Simulation summary

Calculations on the monoclinic Ca5Ag (100) surface [C2/m, no. 12] (12.1 Å film) with HSE06 (remark: doubtful) yield a density of states within about 0.2 eV of the Fermi energy of 0.887 states/eV per atom. Calculations on Si substituting for P in RbKAuP [Ama2] (1 in 8) with HSE06 yield a calculated largest Eg near the Fermi energy of 0.875 eV, a calculated gap between the highest occupied and lowest unoccupied levels of 0.875 eV, a net spin magnetisation per cell of 1 μB and a highest spin moment of any atom of 0.159 μB.